Cu at the (11-24)[1-100] symmetric tilt grain boundary in hcp Ru (most stable site, one solute atom per 0.65 nm²) was studied in DFT-r2SCAN, where its shortest Cu-Ru distance from the solute equals 2.72 Å, its Bader charge of the Cu solute equals 0.07 e and its Voronoi volume of the Cu solute equals 15.6 Å³.
Within ωB97M-V//ωB97X-D3(BJ), the dissociative attachment process e + CuI2 → I + CuI⁻ in the gas phase (remark: not checked against measurements; the double hybrid and the other functionals disagree) is found to have a thermochemical threshold energy at 0 K of 0.15 eV.
loss of one Cl atom from adsorbed SiH3Cl to the surface, forming SiH3* and Cl*, on Si-terminated TaSi2(10-12) was studied in RPBE//rev-vdW-DF2 (remark: not checked against measurements), where its reaction energy (each species adsorbed separately) equals -0.40 eV.
A substitutional carbon impurity at the aluminum site in wurtzite AlN (defect charge -1, with off-site relaxation of C, no phonon scattering by electrons or holes, mean over crystal directions) was studied in r2SCAN + T-matrix and Boltzmann transport (remark: this method missed its lab check on dopants that give free carriers; the defect's scattering is probably a little low), where its lattice thermal conductivity at 300 K (1e17 defects/cm³) equals 344 W/(m K), its lattice thermal conductivity at 300 K (1e18 defects/cm³) equals 339 W/(m K), its lattice thermal conductivity at 300 K (1e19 defects/cm³) equals 303 W/(m K), its lattice thermal conductivity at 300 K (1e20 defects/cm³) equals 181 W/(m K) and its lattice thermal conductivity at 300 K (1e21 defects/cm³) equals 69.3 W/(m K).
Within transition-state theory on HSE06-D3(BJ)//r2SCAN+rVV10, the reaction Ge-H* + BuSH → Ge-SBu* + H2 (BuSH = butanethiol) on Si0.5Ge0.5(100)-(2×1), with one H on each dimer atom (1.22 nm² cell, gas at 10 Pa) (remark: r2SCAN+rVV10 missed its lab check on sticking probabilities; one random arrangement of the alloy; with estimated vibrations) is found to have a log10 of the rate constant of the reaction from the adsorbed state in s⁻¹ (250 °C) of -4.7.
An O atom (bonded to 3 Sn at 2.06 to 2.07 Å; 5.8 Å into the rutile SnO2 from the interface) in a stack of amorphous SiO2 on rutile SnO2(101) was studied in r2SCAN ΔSCF on HSE06 geometries (remark: atoms' shifts narrowly missed their lab check; one small model of the interface), where its core-level O 1s binding-energy shift (relative to the mean line inside the rutile SnO2) equals 0.03 eV.
one Mo atom on a free-standing octahedral (1T) TiS2 monolayer missing one S atom from its upper face was studied in r2SCAN+rVV10 (remark: not checked against measurements; assumes that the spin changes freely), where its barrier to pass through the sheet from its deepest site equals 1.57 eV.
Within binary-encounter-Bethe (BEB) theory on Hartree-Fock orbitals with an ωB97M-V threshold, gaseous HfCl4(NH3) (name: amminetetrachlorohafnium) (remark: not checked against measurements; Hartree-Fock's electronic state may differ from DFT's) is found to have an electron-impact ionization rate coefficient (Maxwellian electrons, kT = 2 eV) of 2.8e-16 m³/s, an electron-impact ionization rate coefficient (Maxwellian electrons, kT = 3 eV) of 3e-15 m³/s, an electron-impact ionization rate coefficient (Maxwellian electrons, kT = 5 eV) of 2.2e-14 m³/s and an electron-impact ionization rate coefficient (Maxwellian electrons, kT = 10 eV) of 1.3e-13 m³/s.